Task: estimate the DFT-PBEsol result for monoclinic Ni$_2$CoAu$_3$O$_6$ in C2/m, #12 (remark: not the ground state).
Answer: net magnetic moment μ 0.2 Bohr magnetons per atom